When Ti5Te4(110) (I4/m) (t_film = 21.4 Å) is calculated with HISS, the calculated electronic band gap is 0.0 eV.
We ran HSE06+D3 on a two-dimensional structure of AsSBr (P21/m) (3L) and found that its calculated electronic band gap is 2.0 eV. Measurements on bulk AsSBr (phase not stated) find a band gap of 2.5 eV (temperature dependence of conductivity).
When Ca2Ti2SnO8 (C2/m) is calculated with PBEsol, the calculated electronic band gap is 3.1 eV.
When Cu4Ni2Ca (I4/mmm) is calculated with N12, the calculated electronic band gap is 0.0 eV.
We ran r2SCAN on the (11-20) surface of Mg4IrRhGe2 (P-6m2) (10.7 Å film) and found that its calculated electronic band gap is 0.0 eV.
When Y4Sb3Bi (Pm-3m) is calculated with r2SCAN, the calculated electronic band gap is 0.0 eV.
When ScPO3 (R3m) is calculated with DD-r2SCANH, the calculated electronic band gap is 6.2 eV.
When RuCa2Si2(001) (C2/m) (t_film = 8.8 Å) is calculated with HSE06, the calculated electronic band gap is 0.0 eV.